trigonal Ga3PAsSb (P3m1, No. 156)
functional: PBEsol
bulk modulus K: 65 GPa

AgO (P42/mmc)
functional: MACE-MPA-0 (machine-learned potential)
remark: without LO-TO splitting
highest phonon wavenumber at q = 0 (without LO–TO splitting): 413 cm^-1

orthorhombic In2AlP2Sb (Imm2, No. 44), uniaxial [001] strain of +2%
functional: r2SCAN
energy difference ΔE with respect to the unstrained lattice: 2.040 meV per atom
σ (uniaxial, tension positive): 1.260 GPa

MnFeBr4, sheet, +4% uniaxial strain in its plane, at right angles to a shortest lattice vector
functional: MACE-MPA-0 (machine-learned potential)
energy difference ΔE with respect to the unstrained lattice: 5.372 meV per atom
uniaxial stress (tension positive): 0.983 N/m

monoclinic CdZnNb2S7 (C2, No. 5)
functional: PBEsol
a: 7.463 Å
length of lattice vector b: 10.76 Å
unit-cell edge length c: 6.408 Å
calculated density: 3.835 g/cc
average nearest-neighbor distance: 2.289 Å
lattice parameter β (conventional cell): 98.35 °

tetragonal Re2FeB2 (P4/mbm, No. 127)
functional: r2SCAN
density of states within about 0.2 eV of the Fermi energy: 0.632 states/eV per atom

hexagonal Ta2NbN3 (P-6, No. 174)
functional: MACE-MPA-0 (machine-learned potential)
remark: without LO-TO splitting
highest phonon wavenumber at q = 0 (without LO–TO splitting): 547 cm^-1

trigonal In6N5P (P3m1, No. 156)
functional: PBEsol
modulus of rigidity (Hill average): 41.23 GPa
Young's modulus E in the Hill approximation: 110.6 GPa
elastic stiffness coefficient c11: 176.5 GPa
elastic stiffness coefficient c12: 92.00 GPa
elastic stiffness coefficient c13: 78.90 GPa
elastic stiffness coefficient c33: 194.1 GPa

tetragonal Ga2AlP3 (I-4m2, No. 119), -1% isotropic strain within the (110) plane
functional: PET-MAD-S 1.6 (machine-learned potential)
cell volume per atom: 20.1 Å^3/atom

rhombohedral In5P3As2 (R3m, No. 160), -2.4% isotropic strain within the (0001) plane
functional: GFN1-xTB (tight binding)
energy difference ΔE with respect to the unstrained lattice: 10.29 meV per atom
half-trace of the in-plane stress tensor (compression negative): -2.571 GPa

Ti2P4S (P-6m2)
functional: LAK
theoretical energy band gap: 0.00 eV

tetragonal Ca2TiSiO6 (P4/mmm, No. 123), P4/mmm configuration, 67% heteroatomic pairs
functional: PBE
remark: doubtful: it includes the strain energy of another functional's geometry
energy difference ΔE with respect to the Fm-3m ordered configuration: 29.40 meV per atom